compound, system, functional, remark, result
melt-quenched amorphous InGaZnO₄ (quench rate 3 K/ps), "O atom (bonded to 1 In and 3 Ga; 2.74 Å from the defect) at an O vacancy holding two H (charge +2; as one H on metal and a hydroxyl; the missing O was bonded to 3 In and 1 Zn; nearest metals In at 2.1 Å, In at 2.1 Å, In at 2.6 Å, Zn at 2.7 Å and Ga at 3.2 Å)", LAK on r2SCAN geometries, such values missed their lab check; a learned potential made the glass, NQCC C_Q for ¹⁷O 1.82 MHz
layer of surface-bound NH₂ on (021)-oriented ZrSi₂ with silicon termination (unit cell with c < a < b), cell cross-section 0.92 nm^2, rev-vdW-DF2, "not checked against measurements; the surface itself rearranges; at best metastable in rev-vdW-DF2; may be far too high, as forms that rebuild the surface were set aside", "E_form per adsorbate (mean, 15.3 nm⁻², reference states NH₃(g), H₂(g)) -0.20 eV"
fluorinated α-phase Al₂O₃(0001) with 10.2 F per square nanometre, "reaction Al* + 3 F* + 2 CH4(g) → Al vacancy + AlF(CH3)2(g) + 2 HF(g) at a top Al atom (originally bonded to 3 F and 3 O), with surface reconstruction, 1.37 nm² surface cell", rev-vdW-DF2//r2SCAN+rVV10, "r2SCAN+rVV10 missed its lab check on which materials etch; the starting site has a lower form; the surface has many rebuilt forms, and lower ones may exist", ΔE_rxn per atom removed (overall reaction) 7.66 eV
diamond-cubic Ge, "oxygen-sulfur pair (Oᵢ–S_Ge), at the measured lattice, charge +2, atom: Ge with 1 O at 1.76 Å, 2 Ge at 2.44 Å and 1 S at 2.45 Å, 1.8 Å from the defect", DFT (r2SCAN), -, net Bader charge on Ge in the ground state 0.82 e; defect-induced change in the Bader charge on germanium 0.82 e
α-cristobalite SiO2(101) with 4.9 NH2 per nm², "band of the symmetric C-H stretch of CH3 bonded to N (2 modes per cell) at the reacting site after the step N-H* + Hf(NEtMe)4 → N-Hf(NEtMe)3* + HNEtMe, 1.6 nm² cell", r2SCAN+rVV10, one of several forms of this termination; the product may have lower forms, "mean bond length ⟨r⟩ of the stretching bonds 1.102 Å; interatomic force constant along the bond axis, from the Cartesian Hessian 27.1 eV/Å²"
clean CoSi₂(111) with the surface stacking sequence Si/Co/Si, "surface Co atom (bonded to 7 Si, and to Cl and Mo of the adsorbate; 0.4 Å below the adsorbate-free surface's top heavy atom) beside reacted MoCl5 (split into Cl3Mo (on Co and Si), Cl (on Co and Si) and Cl (on Si)), coverage 0.91 × 10¹⁴ cm⁻²", r2SCAN+rVV10, other products may be lower, shortest Co–Si bond 2.33 Å; longest Co–Si bond 2.47 Å; Co–Cl bond length to the adsorbate 2.50 Å; Co–Mo bond length to the adsorbate 2.60 Å
gas-phase reaction SiH3OC(CF3)(CHC(CF3)(O)) → SiH2OC(CF3)(CHC(CF3)(O)) + H, -, PBE0-D3(BJ), -, ΔH_rxn at 298 K 150.9 kJ mol⁻¹; entropy change of the reaction at 298 K and 1 bar 93 J/(mol K)
aqueous-phase Si–O bond scission by HF + H₃O⁺ in the SiO₂ model cluster Si(OSiH₃)₂Cl-OSiH₃, "associative mechanism, 3 additional explicit waters, preformed etchant complex at 1 mol/L", r2SCAN-D4/SMD//B3LYP-D4, this method missed its lab check; the change with temperature is unreliable, log10 of the Eyring rate constant per bond (s⁻¹) at 80 °C and 1 M preassociated etchant 0.3
otherwise hydrogen-covered silicon (110) surface, "reaction PH3(g) → PH2* + H* (dissociative adsorption) at two bonded surface atoms (bare Si and bare Si), periodic surface cell, 1.25 nm²", r2SCAN+rVV10, -, P-Si bond length of the newly formed bond in the product 2.28 Å; H-Si bond length of the newly formed bond in the product 1.50 Å
180° domain wall on the (101̄0) plane in wurtzite Al₀.₇₉₆Sc₀.₂₀₄N, "IDB*-type inversion domain wall (zigzag), one random occupation of a 216-site cell", r2SCAN+rVV10, -, a-axis lattice constant of the single-domain state 3.198 Å; c (single domain) 4.999 Å
single Pd atom on free-standing graphene with a C monovacancy, -, rev-vdW-DF2 on r2SCAN+rVV10 geometries, the same calculation in r2SCAN+rVV10 missed its lab check, "adsorption energy at the most stable site, relative to the isolated atom (positive = bound) 5.40 eV; transition-state energy for penetration relative to the free atom -2.13 eV; ΔE at the most stable site, relative to an adatom on the defect-free sheet -4.10 eV; relative energy of the pass-through transition state (zero: adatom on pristine sheet) -0.82 eV"
MoSi₂, "(3 2 1̄) free surface, C11b structure, unreconstructed, vicinal to (110), second lowest-energy edge termination in PBEsol at midway chemical potentials, whose least coordinated atom is Si with 5 neighbours, with 1 more Si atom per period than the crystal and its terraces would have", LDA on rescaled PBEsol geometries, not checked against measurements, surface energy γ (chemical potentials midway between the pure elements' limits) 2.72 J/m2